First-principles data

Crystal & Symmetry & Case & Theory & Remark & Highest zone-center phonon frequency [cm⁻¹] \\
\hline
Zn$_2$LaS$_3$ & P$\bar{3}$m1, no. 164 & - & r2SCAN meta-GGA & without LO-TO splitting & 299 \\
InGa$_2$P$_3$ & Cmc2$_1$, no. 36 & - & r2SCAN meta-GGA & without LO-TO splitting & 384 \\
BeCuGaTe$_3$ & Cm, no. 8 & - & HSE06 hybrid DFT & without LO-TO splitting & 471 \\
Hf$_2$GaN & R$\bar{3}$m, no. 166 & - & r2SCAN meta-GGA & without LO-TO splitting & 528 \\
Al4As3Sb & P3m1 & - & DFT (PBEsol) & without LO-TO splitting & 373 \\
HfIrGa & F$\bar{4}$3m, no. 216 & - & DFT-LDA & without LO-TO splitting & 168 \\
KCuSe & Cmcm & - & HSE06 hybrid DFT & without LO-TO splitting & 306 \\
ordered In$_{0.6}$Ga$_{0.4}$As$_{0.2}$Sb$_{0.8}$ & R3m, no. 160 & uniaxial strain ε = -0.75% along [0001] & r2SCAN meta-GGA & without LO-TO splitting & 243 \\
MnAgZnIn & P4mm & -1.5% uniaxial strain along [110] & PET-OMat-S (machine-learned potential) & doubtful: it relaxed to a cell whose proportions differ from the given one's by over 8%; without LO-TO splitting & 203 \\
Nb$_8$Hf & I4/mmm, no. 139 & - & GFN1-xTB (tight binding) & without LO-TO splitting & 197 \\
TlLiMg$_3$O$_4$ & Cm, no. 8 & - & r2SCAN meta-GGA & without LO-TO splitting & 627 \\
AuBiOTe & Cmme & at 3 GPa & DFT (PBEsol) & without LO-TO splitting & 386 \\
ZrTiZn4 & F-43m & +2.25% biaxial strain in the (001) plane, other dimensions held & PET-OMat-S (machine-learned potential) & without LO-TO splitting & 266 \\
Li3LaSb2 & P-3m1 & - & SevenNet-l3i5 (machine-learned potential) & without LO-TO splitting & 341 \\
ordered Mg$_{0.4}$Cd$_{0.2}$Zn$_{0.4}$O & R$\bar{3}$m, no. 166 & - & DFT (PBEsol) & without LO-TO splitting & 601 \\
NbIrCo$_2$ & P4/mmm, no. 123 & biaxially strained by +1.6% in the (110) plane & PET-OMat-S (machine-learned potential) & without LO-TO splitting & 213 \\